Simulation summary

compound; system; functional; remark; enthalpy at 298 K with respect to the infinitely separated reactants [kJ mol⁻¹]
the product complex of the gas-phase protolysis TaCp(CO)4 + CH3OH → Ta(CH3O)(CO)4 + CpH; singlet; r2SCAN-D4//ωB97X-D3(BJ); not checked against measurements; 65.6
precursor complex in the gas-phase ligand metathesis of RhF₆ with Ga(CH₃)₃ giving Rh(CH₃)F₅ and Ga(CH₃)₂F; quartet; PW6B95-D3(BJ)//ωB97X-D3(BJ); not checked against measurements; -309.4